Computed values

underdense amorphous InGaZnO4 of density 5.24 g/cm³, O atom (bonded to 1 In, 1 Ga and 1 Zn; 3.01 Å from the defect) at interstitial H (charge -1; as H on metal; nearest metals Zn at 1.7 Å, Zn at 1.8 Å, Zn at 3.5 Å, Ga at 3.6 Å and In at 3.7 Å)
functional: LAK on r²SCAN geometries
remark: such values missed their lab check; a learned potential made the glass; usually not the lowest form at this charge; includes a lasting rearrangement of the glass
C_Q(¹⁷O): 4.89 MHz

amorphous In-Ga oxide (In:Ga = 1:5), O atom (bonded to 1 In and 2 Ga at 1.81 to 2.32 Å), defect-free, quenched sample 2
functional: DFT-r2SCAN
remark: such values missed their lab check; a learned potential made the glass; the sign means little, as η is near 1
C_Q(¹⁷O): 4.29 MHz
quadrupole asymmetry parameter η: 0.98

amorphous In-Ga-Zn oxide (In:Ga:Zn = 3:1:1), O atom (bonded to 1 In and 2 Ga; 3.90 Å from the defect) at an O vacancy (charge 0; the missing O was bonded to 2 In and 1 Zn; nearest metals In at 1.7 Å, Zn at 1.8 Å, In at 1.9 Å, In at 3.3 Å and Zn at 3.3 Å)
functional: HSE06 on r²SCAN geometries
remark: such values missed their lab check; a learned potential made the glass; it may ionize in a larger cell; includes a lasting rearrangement of the glass
C_Q(¹⁷O): 3.53 MHz

non-crystalline In–Ga–Zn oxide with [In]:[Ga]:[Zn] = 2:3:1, O atom (bonded to 3 In and 1 Zn; 2.81 Å from the defect) at an O vacancy holding two H (charge 0; as two H on metals; the missing O was bonded to 2 In, 1 Ga and 1 Zn; nearest metals In at 1.8 Å, Ga at 2.1 Å, Zn at 2.4 Å, In at 2.4 Å and In at 3.4 Å)
functional: DFT-r2SCAN
remark: such values missed their lab check; a learned potential made the glass; the sign means little, as η is near 1
C_Q(¹⁷O): -3.04 MHz
quadrupole asymmetry parameter η: 0.96